Calculated properties

Formula  Space group  Functional  Electronic DOS in a window of about ±0.4 eV centered on the Fermi energy [states/eV per atom]
trigonal Zr3Fe6Sn2C  P-3m1  DFT (PBEsol)  0.712